Calculated properties

Ga2In2K (space group I4/mmm, #139), (100) surface, 9.2 Å thick
functional: GGA-PBEsol
mean distance to the nearest neighbour: 2.849 Å
distance between the film's outermost nuclei: 7.484 Å
shortest distance between two atoms: 2.541 Å

AgO2Rh (space group P63/mmc, #194), (10-10) surface, 5.3 Å thick
functional: GGA-PBEsol
mean distance to the nearest neighbour: 2.013 Å
distance between the film's outermost nuclei: 4.271 Å
shortest distance between two atoms: 1.969 Å

CHf2N3Zr2 (space group P-3m1, #164), (11-20) surface, 7.9 Å thick
functional: GGA-PBEsol
mean distance to the nearest neighbour: 2.164 Å
distance between the film's outermost nuclei: 6.222 Å
shortest distance between two atoms: 2.071 Å

TaTe4W, sheet
functional: r2SCAN meta-GGA
mean distance to the nearest neighbour: 2.745 Å
height between the outermost atoms: 3.752 Å
lattice constant a: 3.632 Å
lattice constant b: 6.284 Å
mean distance from Te to its 3 nearest neighbours: 2.770 Å